Task: estimate the r²SCAN+rVV10 result for a shorted metal-ferroelectric-metal structure of Pca2_1 Hf$_{0.5}$Zr$_{0.5}$O$_{2}$(001) with W(110) as top and bottom electrodes (8 cation planes thick, ordered alloy, bcc W strained to fit the film, abrupt single-domain model, polarization counted from cubic fluorite, with Sc in place of all the outermost cations and 1/2 O removed for each outermost cation at its top interface, polarized away from the top interface, at the interface that the polarization points toward) (remark: not checked against measurements).
Answer: vertical distance between the outermost film cations and the electrode's surface plane 2.58 Å, intralayer buckling of the electrode's 1st layer 0.34 Å, electrode Bader charge (half nearest the interface) 0.06 e/nm², mean Bader charge on the outermost oxygen atoms of the film -1.26 e and height of the film's outermost O atom relative to its last cation plane 0.94 Å

Task: estimate the r2SCAN result for P on Si's site with added H near the interface of Si4O5N2 on Si(001) (7.7 Å into the Si from interface 1) (remark: one site in one model; its depth differs with its charge; not checked against measurements).
Answer: E$_{b}$ (positive if bound) vs. H_i at a depth of 5.5 Å in Si, at E$_{F}$ = E$_{v}$(Si) -0.40 eV

Q: What does PBEsol on HSE06 geometries give for substitutional technetium on the indium site in bixbyite In$_{2}$O$_{3}$ (charge +3, spin 1/2, on the In site with 6 O at a mean 2.19 Å, about C2 symmetry, nucleus: O with 1 Tc at 1.78 Å and 1 In at 2.40 Å, 1.78 Å from the atom with the most spin, mean of 2 alike) (remark: the sign means little, as η is near 1)?
A: The eQV_zz/h at the ¹⁷O nucleus is -2.89 MHz.

Q: What does transition-state theory on PBEsol give for a single gold adatom at an A-type step, with its square microfacet, on Hf(0001) (remark: the same calculation in r2SCAN+rVV10 missed its lab check on barriers)?
A: The hopping rate per path along the step edge, at its foot, at 25 °C is 20000 s⁻¹, the hopping rate per path along the step edge, at its foot, at 100 °C is 810000 s⁻¹, the hopping rate per path along the step edge, at its foot, at 250 °C is 5.4e+07 s⁻¹ and the hopping rate per path along the step edge, at its foot, at 400 °C is 5.5e+08 s⁻¹.

Task: estimate the r²SCAN on r²SCAN+rVV10 geometries result for a C atom (bonded to 3 H and F) of intact adsorbed CH3F on bare (100) face of TiN (adsorbate coverage of 0.86 per nm²) (remark: the hole is probably overscreened in this small cell).
Answer: Bader charge of C with the core hole (hole charge included) -0.72 e and gain in QTAIM electron population of the adsorbate due to the core hole (exaggerates the charge transfer) 0.77

Task: estimate the PBEsol result for La diffusion along the Σ11 [1$\bar{1}$0] symmetric tilt boundary with a (113) boundary plane in fcc Rh (remark: the same calculation in r2SCAN missed its lab check).
Answer: ΔE$_{sub}$ of La relative to the most stable La state there 0.68 eV and excess energy of the La_Rh–V_Rh defect complex over the most favorable La state there 0.00 eV

Task: estimate the DD-PBE0 on HSE06 geometries result for substitutional yttrium on the zirconium site neighboring a hydrogen interstitial defect in m-ZrO$_{2}$ (charge +1, spin 1/2, about C1 symmetry, nucleus: Zr with 7 O at 2.08 to 2.19 Å, 2.08 Å from the atom with the most spin) (remark: a lower, rearranged state exists; the isotropic part lacks core polarization).
Answer: anisotropic component (A∥ − A$_{iso}$)/2 of the ⁹¹Zr hyperfine tensor -0.75 MHz

Task: estimate the PBEsol ΔSCF on r²SCAN+rVV10 geometries result for a surface O atom (bonded to 2 Hf, and to Si of the adsorbate; level with the adsorbate-free surface's top heavy atom) beside intact adsorbed trisilylamine on bare monoclinic-phase HfO$_{2}$ ($\bar{1}$11) substrate (adsorbate coverage of 0.76 per nm²) (remark: its lab check passed, but had no case like this; at best metastable, as a reacted form is lower).
Answer: E$_{B}$(O 1s) (adsorbate-free surface E$_{vac}$ = 0, calibrated to one experimental line) 536.02 eV and O 1s core-level shift with respect to the substrate line 0.37 eV

Task: estimate the HSE06 on r²SCAN geometries result for an O atom (bonded to 2 In and 1 Ga; 3.33 Å from the defect) at an O vacancy (charge 0; the missing O was bonded to 2 In and 2 Ga; nearest metals Ga at 1.7 Å, In at 2.3 Å, Ga at 2.4 Å, In at 2.5 Å and Ga at 3.5 Å) in amorphous In-Ga mixed oxide with a molar In-to-Ga ratio of 3:1 (remark: such values missed their lab check; a learned potential made the glass; the structure isn't a minimum in HSE06; it may ionize in a larger cell).
Answer: ¹⁷O QCC (C_Q) 6.66 MHz

Q: What does r²SCAN+rVV10 give for the reaction La-O-H* + ZnEt2 → La-O-ZnEt* + C2H6 (next cycle's ligand exchange; following O-H* + LaCp3 → O-La(C5H5)2* + CpH and then O-La(C5H5)2* + H2O → O-La(C5H5)(OH)* + CpH and then O-La(C5H5)(OH)* + H2O → O-La(OH)2* + CpH; the grafted La is bonded to two O and two OH of the surface) on low-cristobalite SiO$_{2}$(101) carrying 4.9 single (Q³) SiOH groups per 100 Å² (cell area 1.63 nm²) (remark: not checked against measurements; includes a rearrangement of the surface; other bonds change too; the starting surface has a lower form)?
A: The adsorption energy prior to reaction (negative values indicate binding) is -1.38 eV.

Q: What does r2SCAN give for an O atom (bonded to 1 Ga and 3 Zn; 3.34 Å from the defect) at an O vacancy holding two H (charge +2; as one H on metal and a hydroxyl; the missing O was bonded to 2 Ga and 1 Zn; nearest metals Ga at 1.5 Å, Zn at 2.4 Å, Ga at 2.5 Å, Zn at 3.1 Å and Zn at 3.3 Å) in amorphous Ga-Zn oxide (Ga:Zn = 1:1) (remark: such values missed their lab check; a learned potential made the glass)?
A: The ¹⁷O QCC (C_Q) is -2.89 MHz and the asymmetry η$_{Q}$ of the quadrupole coupling tensor is 0.65.

Q: What does PBEsol on r²SCAN geometries give for lanthanum interstitial in amorphous W$_{39}$Si$_{23}$N$_{38}$ (seeded in the largest open-volume sites and relaxed, site-averaged) (remark: the same calculation in r2SCAN missed its lab check; a learned potential made the glass; the glass settled further at some sites; some hops end in hardly any well; an estimate, as the glass settled further at some sites; single hops understate the barrier to diffusion)?
A: The solution energy at the saddle point of the lowest-barrier hop, relative to bulk La is 1.20 eV.

Task: estimate the PBEsol result for HfSi2 (Cmcm) (C49 structure, axes c < a < b, in tension along [010], other stresses relaxed).
Answer: Cauchy stress at 25% tensile strain 18.5 GPa

Q: What does r²SCAN on HSE06 geometries give for substitutional cadmium on the gallium site neighboring substitutional cadmium on the gallium site in GaP (charge -1, spin 1/2, about C2v symmetry, nucleus: Cd with 4 P at 2.48 to 2.52 Å, part of the defect, 2.52 Å from the atom with the most spin, mean of 2 alike)?
A: The Voronoi spin population of the atom is 0.035 electrons.

Q: What does HSE06 on r²SCAN geometries give for a Ga atom (bonded to 4 O at 1.82 to 1.90 Å) (the higher in coupling of 2 such) in amorphous In-Ga mixed oxide with a molar In-to-Ga ratio of 1:5 (quenched structure 7, no defects) (remark: such values missed their lab check; a learned potential made the glass)?
A: The nuclear quadrupole coupling constant C_Q of ⁷¹Ga is 23.8 MHz.

Q: What does HSE06 on r²SCAN geometries give for a Ga atom (bonded to 4 O at 1.82 to 1.90 Å) (the lower in coupling of 2 such) in a-Ga$_{2}$O$_{3}$ (quenched structure 8, no defects) (remark: such values missed their lab check; a learned potential made the glass; the sign means little, as η is near 1)?
A: The nuclear quadrupole coupling constant C_Q of ⁷¹Ga is -17.1 MHz.

Task: estimate the r²SCAN ΔSCF on r²SCAN+rVV10 geometries result for a C atom (in C4F5; bonded to 2 F and C; C-F 1.30 to 1.31 Å, C-C 1.34 Å) of reacted hexafluorobutadiene (split into C4F5 (on Si) and F (on Si)) on Si(100)-(2×1), with one F on each dimer atom (coverage 0.85 per nm²) (remark: not checked against measurements; other products may be lower; less sure, as electrons probably drifted into a level that the hole pulls down).
Answer: ΔE$_{B}$(C 1s) relative to C coordinated by 2 F and one C in C$_{4}$F$_{6}$ gas -0.87 eV and core-hole screening contribution to the C 1s binding energy shift with respect to C bound to 2 F and another C in gaseous C$_{4}$F$_{6}$ -2.03 eV

Task: estimate the CCSD(T)//PBE0-D3(BJ) result for the gas-phase reaction CrBr2 → CrBr + Br (remark: the program warned about an electronic state).
Answer: bond dissociation energy at 298 K (as an enthalpy) 318.3 kJ/mol

Task: estimate the ωB97M-V/C-PCM//B3LYP-D4 with no outer waters result for the formation of [Mo(C$_{2}$H$_{4}$NO$_{2}$)(OH)$_{3}$(H$_{2}$O)] from [Mo(OH)$_{4}$(H$_{2}$O)$_{2}$] and C$_{2}$H$_{5}$NO$_{2}$ in aqueous solution with release of 2 H$_{2}$O (ligand, in any protonation state: glycinate) (remark: not checked against measurements, and ωB97M-V/SMD's mean absolute error on binding constants is 9.3 log units).
Answer: logarithm of the equilibrium constant (log_10 K) at 25 °C 11.6

Q: What does PBEsol on HSE06 geometries give for substitutional aluminum on the zirconium site neighboring substitutional lanthanum on the hafnium site in ordered Hf$_{0.5}$Zr$_{0.5}$O$_{2}$ (Pc, No. 7) (polar orthorhombic phase, Hf and Zr in alternate (001) planes, charge -1, spin 1/2, about C1 symmetry, nucleus: Zr with 7 O at 2.02 to 2.36 Å, 3.66 Å from the atom with the most spin) (remark: this charge is never the stable one)?
A: The ⁹¹Zr nuclear quadrupole coupling constant (NQCC) is -28.9 MHz and the Voronoi spin population of the atom is 0.000 electrons.

Q: What does r2SCAN give for lanthanum interstitial in amorphous HfO$_{2}$ (net charge +3, mean of per-cell minimum-energy sites) (remark: a learned potential made the glass)?
A: The Bader partial charge of lanthanum is 2.17 e and the net spin magnetization is 0.0 μ_B.

Task: estimate the r2SCAN result for substitutional carbon on the nitrogen site neighboring a hydrogen interstitial defect in AlN (charge +4, C1 symmetry, atom: the defect's H, with 1 C as neighbours) (remark: the structure may be metastable in r2SCAN).
Answer: highest local vibrational mode (LVM) frequency with only this atom allowed to move 3069 cm^-1, second-highest vibrational wavenumber from the single-atom partial Hessian (all other atoms frozen) 1286 cm^-1 and Einstein wavenumber along the softest principal axis (all other atoms fixed) 1073 cm^-1

Q: What does B3LYP-D4/C-PCM give for the second transition state in the aqueous cleavage of the Si-O bond of SiF3-OHf(OH)3 (a cluster model of a silicate of Hf) by OH⁻ (3 further explicit waters, etchant at 1 mol/L, associative path; at this point: 2 H transfers)?
A: The Si–O distance to the leaving group is 1.653 Å and the imag. freq. (abs. value) is 953 cm^-1.

Q: What does RPBE give for a single Zr adatom on Ta(110) (remark: the same calculation in r2SCAN+rVV10 missed its lab check on barriers)?
A: The lowest hopping diffusion barrier is 0.286 eV.

Q: What does rev-vdW-DF2//r²SCAN+rVV10 give for the reaction Cu* + Cl* + CH4(g) → Cu vacancy + Cu(CH3)(g) + HCl(g) at a top Cu atom (originally bonded to 3 Cl) on CuCl(110) (1.60 nm² cell) (remark: r2SCAN+rVV10 missed its lab check on which materials etch; the whole slab distorted, so it may not be the real surface)?
A: The energy change of the overall reaction per etched atom is 3.79 eV.

Q: What does ωB97M-V/SMD//B3LYP-D4 give for Mo–N bond scission by H$_{3}$PO$_{4}$(aq) in the MoO$_{2}$(OH)-NHMoO$_{2}$OH cluster model of an oxidized Mo nitride surface (3 additional explicit waters, etchant concentration 1 mol/L, via initial coordination of the entering group to the metal) (remark: this method missed its lab check; the change with temperature is unreliable; rough, as its top isn't a saddle; the metal has fewer neighbors than in many solids, so may react far more easily than its film; the metal may hold too few waters; ωB97M-V's barriers on metals are below measured ones; forms with a further bridge, which can be much lower, were left out)?
A: The activation free energy at 80 °C (largest rise from the reactants or any earlier minimum) is 20.1 kJ/mol, the log10 of the reaction rate per bond in 1/s from the Eyring equation at 80 °C with 1 M etchant is 9.9, the activation free energy at 160 °C (largest rise from the reactants or any earlier minimum) is 34.1 kJ/mol and the log10 of the reaction rate per bond in 1/s from the Eyring equation at 160 °C with 1 M etchant is 8.8.

Q: What does r2SCAN give for Sb-substituted Si$_{3}$Ge (P-4m2, 1.56% of Ge atoms replaced, dopant density 1.9×10²⁰ cm⁻³) (ordered-alloy model without spin-orbit coupling, periodic arrangement of neutral dopant atoms, undoped bulk r2SCAN cell dimensions) (remark: not checked against measurements; the sampled k-points may miss some valleys)?
A: The E$_{F}$ − E$_{C}$ (undoped host with the same number of electrons in jellium) is 0.225 eV.

Task: estimate the harmonic transition-state theory on RPBE//rev-vdW-DF2 result for the reaction RuO(chd)* → Ru(chd)* + O* on Ru(10-15) precovered with 11.8 O per nm² (1.35 nm² cell, chd: 1,3-cyclohexadiene) (remark: the layer rearranges into a higher form than its reference, and a lower one may exist; an adsorbed state may be short-lived; the search may have missed a lower arrangement of the layer; may be too fast, as any rise to the separated fragments isn't counted).
Answer: log10 of the rate constant of the forward reaction in s⁻¹ at 200 °C 11.7, log10 of the rate constant of the forward reaction in s⁻¹ at 300 °C 11.9 and log10 of the rate constant of the forward reaction in s⁻¹ at 400 °C 12.0

Q: What does r²SCAN+rVV10 give for a free-standing (-111) film of 6 cation layers cut from monoclinic (P21/c) ZrO2 (bare, doped with 2 La for Zr and 1 O vacancy per 44 Å² cell, dopants in the outermost cation layer) (remark: not checked against measurements)?
A: The mean bond-vector displacement upon doping in cation plane 1 from the face nearest the dopants is 0.54 Å, the mean bond-vector displacement upon doping in cation plane 2 from the face nearest the dopants is 0.09 Å, the mean bond-vector displacement upon doping in cation plane 3 from the face nearest the dopants is 0.02 Å, the mean bond-vector displacement upon doping in cation plane 4 from the face nearest the dopants is 0.01 Å, the mean bond-vector displacement upon doping in cation plane 5 from the face nearest the dopants is 0.00 Å and the mean bond-vector displacement upon doping in cation plane 6 from the face nearest the dopants is 0.00 Å.

Task: estimate the r2SCAN result for a Ga atom (bonded to 5 O at 1.84 to 2.00 Å) in amorphous In-Ga mixed oxide with a molar In-to-Ga ratio of 2:1 (quenched structure 7, no defects) (remark: such values missed their lab check; a learned potential made the glass).
Answer: nuclear quadrupole coupling constant C_Q of ⁷¹Ga 8.9 MHz and asymmetry η$_{Q}$ of the quadrupole coupling tensor 0.40

Q: What does r2SCAN give for vacancy-mediated migration of manganese in NbN (P$\bar{6}$m2, No. 187) (replacing niobium, with a niobium-site vacancy as its partner) (remark: not checked against measurements; activation energies built on it missed their lab check)?
A: The migration barrier within the (001) plane is 2.56 eV, the upper bound on the migration barrier for three-dimensional diffusion is 3.48 eV and the highest saddle-point energy for solute jumps, relative to the most stable solute–vacancy pair is 1.55 eV.

Q: What does r2SCAN give for Ag substituting for Al at the Σ3 (111)[1-10] symmetric tilt grain boundary in CsCl-type RuAl (most stable site, one solute atom per 0.62 nm²)?
A: The smallest Ag-Ru spacing around the Ag solute is 2.72 Å, the smallest Ag-Al spacing around the Ag solute is 3.12 Å, the net Bader charge of the Ag solute is -0.11 e, the m$_{Hirshfeld}$ of the Ag solute is 0.00 μ_B and the Voronoi atomic volume of segregated Ag is 16.4 Å^3.